Compound  Space group  Case  Functional  Remark  ρ_a(673 K), phonon-limited [μΩ cm]  Electrical resistivity due to phonon scattering at 673 K, current along b [μΩ cm]  Phonon-limited electrical resistivity along c at 673 K [μΩ cm]  Direction-averaged phonon-limited resistivity at 673 K [μΩ cm]
LuCu2  Imma  -  RPBE + Boltzmann transport  the same calculation in r2SCAN missed its lab check  27.6  46.5  54.6  39.5
CaAg2  Imma  -  r2SCAN + Boltzmann transport  this method missed its lab check  13.3  24.5  18.9  17.8
Nb5B6  Cmmm, no. 65  a < b setting  r2SCAN + SOC + Boltzmann transport  the same calculation in r2SCAN missed its lab check  31.0  34.8  38.9  34.6